First-principles data

Crystal & Space group & System & Method & Remark & Result \\
\hline
C11b Cr2Al & I4/mmm & Ge substituting for Al, 1 in 9 & r2SCAN+rVV10 & - & density of states within about 0.4 eV of the Fermi energy 0.710 states/eV per atom \\
Hf$_{6}$PtAl$_{2}$ & P$\bar{6}$2m, hexagonal & - & HSE06 hybrid DFT & - & density of states within about 0.4 eV of the Fermi energy 0.593 states/eV per atom \\
Rh2Ga2Ge & C2/m & - & vdW-DF-cx & - & density of states within about 0.4 eV of the Fermi energy 0.515 states/eV per atom \\
Pt$_{6}$Ga$_{8}$Ge & R$\bar{3}$, rhombohedral & - & r2SCAN+SOC & - & density of states within about 0.4 eV of the Fermi energy 0.199 states/eV per atom \\
HfPt$_{6}$Al & P4/mmm, tetragonal & - & r2SCAN meta-GGA & - & density of states within about 0.4 eV of the Fermi energy 0.460 states/eV per atom \\
Ti$_{4}$AuZn & P4/mmm, tetragonal & - & N12 & - & density of states within about 0.4 eV of the Fermi energy 0.882 states/eV per atom \\
ScTaRuFe & F$\bar{4}$3m, cubic & W$_{Ta}$ defect, 1 in 8 & DFT (PBEsol) & - & density of states within about 0.4 eV of the Fermi energy 0.578 states/eV per atom \\
Ca$_{2}$Y$_{4}$Ag$_{3}$ & Amm2, orthorhombic & - & DFT (PBEsol) & - & density of states within about 0.4 eV of the Fermi energy 0.980 states/eV per atom; energy of mixing ΔE$_{mix}$ (reference states: Ca$_{2}$Ag and Y$_{2}$Ag, both in space group P$\bar{6}$2m) 61.72 meV/atom \\
NbTi$_{3}$O$_{8}$ & Cm, monoclinic & - & HSE12s & - & density of states within about 0.4 eV of the Fermi energy 0.278 states/eV per atom \\
NiAuTe$_{4}$ & P2/m, monoclinic & neutral V$_{Te}$ defect (4-fold site), 24-atom cell & BEEF-vdW & - & density of states within about 0.4 eV of the Fermi energy 0.527 states/eV per atom \\
Ag3Cu2Al3 & P3m1 & neutral Cu vacancy (next to 3 Ag and 9 Cu), 32-atom cell & DFT (PBEsol) & - & density of states within about 0.4 eV of the Fermi energy 0.299 states/eV per atom \\
Cu$_{3}$Al & P3m1, trigonal & Ga$_{Al}$ defect (site 1 of 2), 12.5% Ga & r2SCAN meta-GGA & doubtful: the k-mesh, or the interpolation on it, may be too coarse & density of states within about 0.4 eV of the Fermi energy 0.281 states/eV per atom \\